Formula  Space group  Method  Remark  Result
WSr3N4  Pmn21  DFT (r2SCAN)  signs depend on the cell's orientation  second-order nonlinear coefficient d33 -10.1 pm/V; second-order nonlinear coefficient d31 5.90 pm/V; second-order nonlinear coefficient d32 5.62 pm/V
Sr2InSbS5  Cmc21  DFT (r2SCAN)  signs depend on the cell's orientation  second-order nonlinear coefficient d32 4.66 pm/V; second-order nonlinear coefficient d31 3.74 pm/V; second-order nonlinear coefficient d33 3.65 pm/V
aluminium nitride (AlN)  -  DFT (r2SCAN)  signs depend on the cell's orientation  second-order nonlinear coefficient d33 -3.64 pm/V; second-order nonlinear coefficient d31 -0.04 pm/V
NH4BAsO4F  Cc  DFT (r2SCAN)  signs depend on the cell's orientation  second-order nonlinear coefficient d12 -1.30 pm/V; second-order nonlinear coefficient d32 0.80 pm/V; second-order nonlinear coefficient d13 0.74 pm/V; second-order nonlinear coefficient d31 0.56 pm/V; second-order nonlinear coefficient d11 -0.48 pm/V; second-order nonlinear coefficient d33 0.26 pm/V
IrPS  P213  DFT (r2SCAN)  signs depend on the cell's orientation  second-order nonlinear coefficient d14 -1.81 pm/V
defect chalcopyrite cadmium indium telluride  -  DFT (r2SCAN)  signs depend on the cell's orientation  second-order nonlinear coefficient d14 93.7 pm/V; second-order nonlinear coefficient d31 -16.1 pm/V
SnLi2TeO6  Pnn2  DFT (r2SCAN)  signs depend on the cell's orientation  second-order nonlinear coefficient d32 1.28 pm/V; second-order nonlinear coefficient d31 -0.67 pm/V; second-order nonlinear coefficient d33 -0.32 pm/V
InLaGeS4  P21  DFT (r2SCAN)  signs depend on the cell's orientation  second-order nonlinear coefficient d23 10.3 pm/V; second-order nonlinear coefficient d22 -6.97 pm/V; second-order nonlinear coefficient d14 -6.35 pm/V; second-order nonlinear coefficient d16 6.32 pm/V